DFT results

Compound, Case, Functional, Remark, Nearest-neighbor Ag–Si distance (4 Si atoms) [Å]
diamond cubic Si, "substitutional silver, charge +1", DFT-HSE06, "rough, as its electronic state depends on the k-points", 2.49